DFT results

The O atom (of those within 4 Å) whose 1s level changes most at an O vacancy holding two H (charge 0) in amorphous In-Zn-O with In:Zn = 5:1 was studied in DFT (r2SCAN) (remark: such values missed their lab check; a learned potential made the glass; some sites aren't minima in HSE06; some sites include a lasting rearrangement of the glass), where its ¹⁷O NMR quadrupolar coupling magnitude abs(C_Q), averaged over 8 sites equals 3.06 MHz, its min abs(C_Q) of ¹⁷O over 8 sites equals 1.92 MHz, its largest absolute ¹⁷O quadrupole coupling constant C_Q among 8 sites equals 4.35 MHz, its 1σ scatter of absolute ¹⁷O C_Q values over 8 sites equals 0.99 MHz, its absolute value of C_Q(¹⁷O), averaged over the 3 sites with 3 In + 1 Zn coordination equals 3.79 MHz and its magnitude of the ¹⁷O quadrupole coupling constant C_Q (e²qQ/h), mean of 4 sites bonded to 4 In equals 2.19 MHz.